DFT results

At the r2SCAN level, Bi1 Hf1 Ti2 (P4/mmm, no. 123) shows a nearest neighbours (Hf–Ti) of 2.98 Å and a nearest neighbours (Ti–Bi) of 2.98 Å.
According to r2SCAN, the 119Sn Mössbauer parameters of Cu2 Hf2 Sn1 (P4/mbm, no. 127) has an isomer shift against CaSnO3 or SnO2 (Sn) of 1.39 mm/s, a quadrupole splitting (Sn) of -0.13 mm/s, a field gradient Vzz (Sn) of 1.57 ×10²¹ V/m² and a field gradient's asymmetry (Sn) of 0.00.
According to r2SCAN, Gd1 La1 O7 Zr2 (Imma, no. 74) has an energy above hull of 12 meV/atom, a cohesive energy of 7.34 eV/atom and a density of 6.41 g/cm³.
At the r2SCAN level, N2 Zr5 (C2/c, no. 15) shows a states at the Fermi level of 0.58 per eV per atom.
At the r2SCAN level, Au1 Co1 Ir2 La6 (R3, no. 146) shows a plasma frequency of 1.98 eV, a rms Fermi velocity of 2.55 ×10⁵ m/s, a resistivity times mean free path of 34.8 ×10⁻¹⁶ Ω m², a lowest plasma frequency of 1.95 eV, a highest plasma frequency of 2.00 eV and a resistivity times mean free path along best axis of 34.1 ×10⁻¹⁶ Ω m².
According to r2SCAN+rVV10, ReSbOF9 (P21/c) has an electrons per atom (filled shells, O 2p) of 4.3, a band centre from the valence band top (filled shells, O 2p) of -5.03 eV, an electrons per atom (filled shells, F 2p) of 5.5 and a band centre from the valence band top (filled shells, F 2p) of -4.82 eV.
According to r2SCAN, Ag2ThF6 (Immm) has a theoretical least direct gap with spin-orbit coupling of 2.64 eV.
At the r2SCAN level, Au1 Pd2 Sb1 (P4/mmm, no. 123) shows a states at the Fermi level per eV per atom of its element (Pd 4d) of 0.30, a states at the Fermi level per eV per atom of its element (Au 5d) of 0.060, a states at the Fermi level per eV per atom of its element (Sb 5s) of 0.079 and a states at the Fermi level per eV per atom of its element (Sb 5p) of 0.37.
According to r2SCAN+rVV10, Cs1 Mo1 Rb1 Se4 (P2_1/m, no. 11) has a formation energy of -1.0 eV/atom.
At the r2SCAN level, Ge1 P3 Pd4 Sr2 (P-4m2, no. 115) shows a mean Bader charge (Sr) of 1.41 e, a mean Bader charge (Pd) of -0.36 e, a mean Bader charge (Ge) of 0.16 e and a mean Bader charge (P) of -0.51 e.
According to r2SCAN+rVV10, KIBrF (R3m) has an electron density of states mass of 0.78 m_e, an effective density of conduction states at 300 K of 1.7e+19 per cm³, a distance to the next conduction band of 3.32 eV, a hole mass of 2.6 m_e, a hole density of states mass of 4.5 m_e and an effective density of valence states at 300 K of 2.4e+20 per cm³.
At the r2SCAN level, Al2 Co9 Y1 (P4/mbm, no. 127) shows a formation energy of -0.2 eV/atom.
According to r2SCAN, La6Ru2Ir (C2/m) has a states at the Fermi level per eV per atom of its element (La 5d) of 0.78, a states at the Fermi level per eV per atom of its element (La 4f) of 0.074, a states at the Fermi level per eV per atom of its element (Ru 4d) of 0.40 and a states at the Fermi level per eV per atom of its element (Ir 5d) of 0.19.
According to r2SCAN, Pt2SnBi (Pmmn) has an electrons per atom (filled shells, Pt 5d) of 9.0, a band centre from the Fermi level (filled shells, Pt 5d) of -3.57 eV, an electrons per atom (filled shells, Sn 5s) of 1.5, a band centre from the Fermi level (filled shells, Sn 5s) of -7.86 eV, an electrons per atom (filled shells, Sn 5p) of 2.5 and a band centre from the Fermi level (filled shells, Sn 5p) of -3.96 eV.
At the r2SCAN+U+rVV10 level, C10H14MnO12 (C2/c) shows a formation energy of -0.7 eV/atom.
According to r2SCAN, TiMnSb (P4/nmm) has a shear modulus of 42.5 GPa, a Young's modulus of 110 GPa, a Poisson ratio of 0.29, a density of 6.74 g/cm³, a hydrostatic bulk modulus of 86.8 GPa and a universal anisotropy index of 0.84.
According to r2SCAN, N5 Y6 (C2/m, no. 12) has a permittivity at 633 nm (ε1) of 3.5 and a permittivity at 633 nm (ε2) of 3.3.
According to r2SCAN, Ag1 Al3 (P2/c, no. 13) has a mean Bader charge (Ag) of -0.92 e and a mean Bader charge (Al) of 0.31 e.
At the r2SCAN level, Ag1 Pd1 Sr1 Zn1 (R3m, no. 160) shows a volume of 23 Å³/atom.
At the r2SCAN shifted to the HSE06 gap level, Cs1 F6 Ir1 (P-1, no. 2) shows a refractive index at 589 nm (along a) of 1.20, a refractive index at 589 nm (at 44° from c) of 1.59 and a refractive index at 589 nm (at 36° from b) of 1.66.
According to r2SCAN, Ga1 Ir1 O4 (I4_1md, no. 109) has a log moment slope with log volume of 3.99 and a hydrostatic bulk modulus of 238 GPa.
At the r2SCAN+rVV10 level, Am1 S2 Tl1 (R-3m, no. 166) shows a formation energy of -1.5 eV/atom.
At the r2SCAN+rVV10 level, RbSnCl3 (Pnma) shows an energy above hull of 1 meV/atom, a cohesive energy of 3.33 eV/atom, a density of 3.56 g/cm³ and a formation energy with spin-orbit coupling of -1.681 eV/atom.
At the r2SCAN level, As3 Mg5 N2 Sr2 (I4/mmm, no. 139) shows an interband ε2 (0.5 eV) of 18, an interband ε2 (0.75 eV) of 9.5, an interband ε2 (1 eV) of 5.4, an interband ε2 (1.25 eV) of 2.8, an interband ε2 (1.5 eV) of 1.7 and an interband ε2 (2 eV) of 0.93.